DFT results

- Hg2 Li4 Ni1 Sn1 (space group No. 160), under uniaxial strain of +0.8% in the [0001] direction: WC density of states within about 0.2 eV of the Fermi level 0.341 states/eV per atom
- Bi1 Co4 In1 (space group No. 187), at p = 6 GPa: SCAN (remark: doubtful: the cells may be in different spin or electronic states, so their differences needn't come from the stated change) density of states within about 0.2 eV of the Fermi level 0.722 states/eV per atom, spin polarisation near the Fermi level -42.43 %, largest spin moment on one atom 1.569 μB
- Cu1 F1 P1 Pb1 (space group No. 123): PBE density of states within about 0.2 eV of the Fermi level 0.235 states/eV per atom, mean Fermi velocity 9.246 10⁵ m/s, shear modulus (Hill average) 26.21 GPa, Young's modulus (Hill average) 67.69 GPa, elastic constant C11 62.28 GPa, elastic constant C12 27.69 GPa
- Cd1 Ge2 O5 Sn1 (space group No. 156), constrained to the ZnGe2SnO5 lattice: rVV10 density of states within about 0.2 eV of the Fermi level 0.108 states/eV per atom
- rock-salt YS (space group Fm-3m): r2SCAN density of states within about 0.2 eV of the Fermi level 0.426 states/eV per atom, mean Fermi velocity 9.265 10⁵ m/s
- Co3 Mn3 Pt2 (space group No. 99), (001) plane strained biaxially by +1%: LDA (remark: not the ground state) density of states within about 0.2 eV of the Fermi level 1.154 states/eV per atom, spin polarisation near the Fermi level -32.89 %, largest spin moment on one atom 3.436 μB
- PbGe (space group F-43m): LDA density of states within about 0.2 eV of the Fermi level 0.164 states/eV per atom, mean Fermi velocity 8.216 10⁵ m/s
- B4 Co1 Fe1 Ni2 (space group No. 6), [100] axis strained by -3.6%, remaining dimensions unchanged: PBE density of states within about 0.2 eV of the Fermi level 0.397 states/eV per atom, energy relative to the unstrained cell 17.11 meV/atom, uniaxial stress, positive in tension -20.19 GPa
- Al1 Ga1 N1 P1 (space group No. 25), (001) plane strained biaxially by -0.5%: rSCAN (remark: doubtful) density of states within about 0.2 eV of the Fermi level 0.021 states/eV per atom
- Br2 Co1 Cr1 S2, nanosheet: optB88-vdW density of states within about 0.2 eV of the Fermi level 0.239 states/eV per atom, spin polarisation near the Fermi level 28.25 %, largest spin moment on one atom 2.947 μB
- RuNiSi4 (space group R-3m), at 4.5 GPa: WC density of states within about 0.2 eV of the Fermi level 0.339 states/eV per atom
- Ni1 Pd1 (space group No. 166), under uniaxial strain of -1.5% in the [11-20] direction: LAK density of states within about 0.2 eV of the Fermi level 0.362 states/eV per atom, mean Fermi velocity 6.675 10⁵ m/s, spin polarisation near the Fermi level -29.65 %, largest spin moment on one atom 1.077 μB
- rock-salt LaSb (space group No. 225), (001) plane strained biaxially by +0.5%: revPBE+D3(BJ)-ATM (remark: doubtful) density of states within about 0.2 eV of the Fermi level 0.141 states/eV per atom
- N3 Ta2 V1 (space group No. 164), at p = 1.5 GPa: LAK density of states within about 0.2 eV of the Fermi level 0.557 states/eV per atom
- Hg1 N2 Sn1 (space group No. 160): revPBE density of states within about 0.2 eV of the Fermi level 0.247 states/eV per atom, mean Fermi velocity 2.003 10⁵ m/s
- CsCl-type AuMg, under uniaxial strain of +1.2% in the [001] direction: PBE density of states within about 0.2 eV of the Fermi level 0.290 states/eV per atom, mean Fermi velocity 13.38 10⁵ m/s, energy relative to the unstrained cell 0.112 meV/atom, uniaxial stress, positive in tension 0.582 GPa
- cubic perovskite SrCoO3 (space group Pm-3m), -2.4% biaxial strain in the (001) plane, other dimensions held: SCAN density of states within about 0.2 eV of the Fermi level 0.600 states/eV per atom, spin polarisation near the Fermi level -71.93 %, largest spin moment on one atom 2.121 μB [experiment: unstrained SrCoO3 (cubic perovskite, Pm-3m): ordered moment 2.1 μB (polycrystal, for Co, electrochemical synthesis)]
- C1 Pb1 Si1 Sn1 (space group No. 160), at p = 4.5 GPa: LAK density of states within about 0.2 eV of the Fermi level 0.276 states/eV per atom
- SbGa2N2As (space group I-4m2): RPBE+D3 density of states within about 0.2 eV of the Fermi level 0.290 states/eV per atom
- Pt3S2Se4 (space group P-3m1), +1.5% uniaxial strain along [11-20]: PBE+D3(BJ) (remark: doubtful) density of states within about 0.2 eV of the Fermi level 0.183 states/eV per atom
- Mo1 N2 Nb1 (space group No. 164): r2SCAN density of states within about 0.2 eV of the Fermi level 0.390 states/eV per atom, mean Fermi velocity 6.044 10⁵ m/s
- NiAs-type MoN (space group P63/mmc), +1% uniaxial strain along [1-100]: RPBE (remark: doubtful: the k-mesh, or the interpolation on it, may be too coarse) density of states within about 0.2 eV of the Fermi level 0.478 states/eV per atom, mean Fermi velocity 6.783 10⁵ m/s
- B1 GeC: GFN1-xTB (tight binding) density of states within about 0.2 eV of the Fermi level 0.477 states/eV per atom, mean Fermi velocity 5.472 10⁵ m/s, energy relative to the R3m structure 959.2 meV/atom
- Hf2 N5 Ti2 Zr1 (space group No. 44), (001) plane strained biaxially by +3%: PBEsol density of states within about 0.2 eV of the Fermi level 0.382 states/eV per atom, energy relative to the unstrained cell 30.25 meV/atom, mean in-plane stress, positive in tension 14.60 GPa
- Co2 Zr1 (space group No. 227), +1.5% biaxial strain parallel to (001), zero out-of-plane strain: PBE density of states within about 0.2 eV of the Fermi level 1.299 states/eV per atom
- Ba2 Co1 O6 V1 (space group No. 25): PBE density of states within about 0.2 eV of the Fermi level 0.270 states/eV per atom, spin polarisation near the Fermi level -55.94 %, largest spin moment on one atom 2.314 μB
- Pd3Cu3Sn2 (space group R-3m), on the lattice of Ni3Cu3Sn2: optB88-vdW density of states within about 0.2 eV of the Fermi level 0.312 states/eV per atom
- Cu1 In1 (space group No. 166): optB88-vdW density of states within about 0.2 eV of the Fermi level 0.360 states/eV per atom, mean Fermi velocity 12.10 10⁵ m/s
- Bi1 Na2 O6 Ta1 (space group No. 123), under uniaxial strain of +2% in the [100] direction: PBEsol (remark: doubtful) density of states within about 0.2 eV of the Fermi level 0.168 states/eV per atom
- S4 Sn1 V1 (space group No. 65), at p = 3 GPa: PBEsol density of states within about 0.2 eV of the Fermi level 0.365 states/eV per atom, spin polarisation near the Fermi level 60.94 %, largest spin moment on one atom 1.073 μB
- body-centered cubic Al: PBE density of states within about 0.2 eV of the Fermi level 0.426 states/eV per atom, mean Fermi velocity 15.79 10⁵ m/s
- Nb1 S1 Se1 (space group No. 160): optB88-vdW density of states within about 0.2 eV of the Fermi level 0.982 states/eV per atom, mean Fermi velocity 2.078 10⁵ m/s